In the lab, ZrO2 (amorphous) shows a mean surface energy of 0.7 J/m² (surface enthalpy, derived from calorimetric data). At the DFT (r2SCAN) level, a (111)-oriented surface of orthorhombic-I ZrO2 (space group No. 61) shows a surface energy γ of 1.49 J/m2.

At the hybrid DFT (HSE06) level, Rb3Fe2GaO6 (space group No. 4) shows a calculated VBM–CBM gap of 4.39 eV.